We ran r2SCAN molecular dynamics on the Al primary knock-on atom (PKA) in AlN (P63mc) (wurtzite structure, bonded to 4 N, 192-atom cell at 0 K, kicked about 3° off the line of one of its bonds, away from that neighbour, 67° from pointing at a bonded neighbour, 72° from the c axis, on a line that passes 1.3 Å from the Al atom 4.2 Å ahead, one trajectory after a recoil of 29.7 eV) and found that its potential energy over the perfect crystal's (at 37.07 fs) is 18.83 eV, its potential energy over the perfect crystal's (at 54.05 fs) is 21.65 eV, its potential energy over the perfect crystal's (at 81.15 fs) is 22.39 eV, its potential energy over the perfect crystal's (at 120.1 fs) is 21.20 eV, its potential energy over the perfect crystal's (at 180.5 fs) is 18.57 eV and its potential energy over the perfect crystal's (at 271.73 fs) is 17.12 eV. When the C primary knock-on atom (PKA) in SiC (P63mc) (4H polytype, on one of the polytype's inequivalent sites, bonded to 4 Si, 192-atom cell at 0 K, kicked about 3° off [11-20], 36° from pointing at a bonded neighbour, on a line that passes 0.2 Å from the C atom 3.1 Å ahead, one trajectory after a recoil of 20.6 eV) is calculated with HSE06 on r2SCAN geometries (remark: not checked against measurements), the potential energy over the perfect crystal's (at the trajectory's highest frame) is 17.90 eV. We ran PBEsol on r2SCAN geometries on the O primary knock-on atom (PKA) in MgO (Fm-3m) (bonded to 6 Mg, 184-atom cell at 0 K, kicked about 3° off [211], 33° from pointing at a bonded neighbour, on a line that passes 1.1 Å from the Mg atom 1.8 Å ahead, one trajectory after a recoil of 74 eV) (remark: not checked against measurements; the pseudopotentials are a few % off in the closest collision) and found that its potential energy over the perfect crystal's (at the trajectory's highest frame) is 49.60 eV. When the As primary knock-on atom (PKA) in GaAs (F-43m) (bonded to 4 Ga, 144-atom cell at 0 K, kicked about 3° off [-1-1-1], 3° from pointing at a bonded neighbour, on a line that passes 0.1 Å from the Ga atom 2.5 Å ahead, one trajectory after a recoil of 10.9 eV) is calculated with HSE06 on r2SCAN geometries (remark: not checked against measurements), the potential energy over the perfect crystal's (at the trajectory's highest frame) is 9.18 eV. We ran r2SCAN molecular dynamics on the Si primary knock-on atom (PKA) in Si (Fd-3m) (bonded to 4 Si, 144-atom cell at 0 K, kicked along [-0.04 -0.73 1], 35° from pointing at a bonded neighbour, on a line that passes 0.6 Å from the Si atom 3.8 Å ahead, one trajectory after a recoil of 27.1 eV) and found that its potential energy over the perfect crystal's (at 3.32 fs) is 1.47 eV, its potential energy over the perfect crystal's (at 5.03 fs) is 3.38 eV, its potential energy over the perfect crystal's (at 7.76 fs) is 6.86 eV, its potential energy over the perfect crystal's (at 10.77 fs) is 7.76 eV, its potential energy over the perfect crystal's (at 16.13 fs) is 6.36 eV and its potential energy over the perfect crystal's (at 24.42 fs) is 11.09 eV. We ran r2SCAN on the N primary knock-on atom (PKA) in Si3N4 (β-Si3N4 structure, off the threefold axes, bonded to 3 Si, 182-atom cell at 0 K, kicked about 3° off the line of one of its bonds, towards that neighbour, 3° from pointing at a bonded neighbour, 90° from the c axis, on a line that passes 0.1 Å from the Si atom 1.7 Å ahead, one trajectory after a recoil of 46.9 eV) (remark: not checked against measurements) and found that its potential energy over the perfect crystal's (at the trajectory's highest frame) is 35.42 eV. We ran r2SCAN molecular dynamics on the O primary knock-on atom (PKA) in Al2O3 (corundum structure, bonded to 4 Al, 190-atom cell at 0 K, kicked along [0.96 -1 0.04 0.74], 29° from pointing at a bonded neighbour, on a line that passes 0.8 Å from the O atom 2.6 Å ahead, one trajectory after a recoil of 46.9 eV) and found that its potential energy over the perfect crystal's (at 311.82 fs) is 19.30 eV and its potential energy over the perfect crystal's (at 469.31 fs) is 15.49 eV. We ran r2SCAN on the O primary knock-on atom (PKA) in HfO2 (monoclinic baddeleyite structure, axes a < b < c, β = 99°, bonded to 3 Hf, 192-atom cell at 0 K, kicked about 3° off the line of one of its bonds, towards that neighbour, 3° from pointing at a bonded neighbour, 68° from the c axis, on a line that passes 0.1 Å from the Hf atom 2.0 Å ahead, one trajectory after a recoil of 35.7 eV) (remark: not checked against measurements; the pseudopotentials are a few % off in the closest collision) and found that its potential energy over the perfect crystal's (at the trajectory's highest frame) is 32.86 eV. We ran r2SCAN molecular dynamics on the O primary knock-on atom (PKA) in SiO2 (α-quartz structure, bonded to 2 Si, 180-atom cell at 0 K, kicked about 3° off [0001], 68° from pointing at a bonded neighbour, on a line that passes 1.2 Å from the O atom 3.0 Å ahead, one trajectory after a recoil of 14.3 eV) and found that its potential energy over the perfect crystal's (at 27.98 fs) is 11.16 eV, its potential energy over the perfect crystal's (at 41.48 fs) is 11.96 eV, its potential energy over the perfect crystal's (at 63.83 fs) is 10.52 eV, its potential energy over the perfect crystal's (at 93.43 fs) is 11.11 eV, its potential energy over the perfect crystal's (at 138.43 fs) is 10.48 eV and its potential energy over the perfect crystal's (at 209.68 fs) is 10.26 eV. We ran HSE06 on r2SCAN geometries on the Ge primary knock-on atom (PKA) in ordered Si0.5Ge0.5 (F-43m) (bonded to 4 Si, 144-atom cell at 0 K, kicked about 3° off [-1-1-1], 3° from pointing at a bonded neighbour, on a line that passes 0.1 Å from the Si atom 2.4 Å ahead, one trajectory after a recoil of 11.9 eV) (remark: not checked against measurements) and found that its potential energy over the perfect crystal's (at the trajectory's highest frame) is 10.19 eV.